DFT results

monoclinic TiSiO4 (P2), (001) in-plane biaxial strain of +1.2%
functional: r2SCANh
computed lowest direct band-gap energy E_dir: 5.122 eV

CsCl-type RuAl, (001) in-plane biaxial strain of -1.5%
functional: GGA-PBE
DOS within ~0.2 eV of E_F: 0.782 states/eV per atom
average Fermi velocity: 5.577 10⁵ m/s
strain energy per atom: 6.421 meV atom⁻¹
mean in-plane stress σ_∥ (positive = tensile): -5.146 GPa

tetragonal In3PSb2 (I-4m2)
functional: SevenNet-0 (machine-learned potential)
remark: without LO-TO splitting
highest Γ-point phonon frequency: 261 cm-1

orthorhombic ordered Cd0.5Zn0.5S0.5Se0.5 (Pmm2), +2.4% [010] uniaxial strain
functional: r²SCAN
m_e*: 0.14 m_0

rhombohedral HfSiC2 (R3m)
functional: RPBE
remark: doubtful: it includes the strain energy of another functional's geometry
ΔH_f: -0.05 eV atom⁻¹

Ti3InN4 (Pm-3m)
functional: GGA-PBE
DOS within ~0.2 eV of E_F: 0.496 states/eV per atom
G_H: 129.0 GPa
modulus of elasticity (Hill average): 327.5 GPa
stiffness matrix element C11: 403.0 GPa
stiffness matrix element C12: 153.9 GPa
stiffness matrix element C44: 132.1 GPa

HfZr2TiSi8 (Amm2)
functional: r²SCAN
volume per atom: 16.0 A^3/atom

orthorhombic PtNiSi2 (Pmn21), (100) in-plane biaxial strain of +1.6%
functional: GGA-PBE
cell parameter a: 3.451 Å
b-axis lattice constant: 5.489 Å
length of lattice vector c: 5.929 Å
crystal density: 9.165 g/cm^3
average nearest-neighbor distance: 2.373 Å
minimum distance from Ni to its nearest neighbors: 2.373 Å

rhombohedral ordered Mg0.5Zn0.5O (R-3m), -2% [0001] uniaxial strain
functional: PBEsol+D3
strain energy per atom: 3.413 meV atom⁻¹
uniaxial stress (tension positive): -5.716 GPa

monoclinic TaNbO5 (Pm), (001) in-plane biaxial strain of -1%
functional: GGA-PBEsol
remark: doubtful
hole conductivity effective mass (directional harmonic mean): 2.109 m_0

VNbC2 (P-6m2), at 5 GPa
functional: r²SCAN
remark: doubtful: the cells may be in different spin or electronic states, so their differences needn't come from the stated change
total magnetic moment per atom: 0.24 μB per atom

elpasolite Cs2NaInF6
functional: HSE06@PBE
computed lowest direct band-gap energy E_dir: 7.481 eV